First-principles data

Crystal	System	Theory	Remark	Segregation energy from its most stable site in bulk Ru (negative if bound) (mean per solute atom) [eV]
C at the asymmetric 86° grain boundary (8 -9 1 5)/(4 -3 -1 -15) in hcp Ru	lowest arrangement found, 1.93 solute atoms per nm²	RPBE	not checked against measurements	-1.36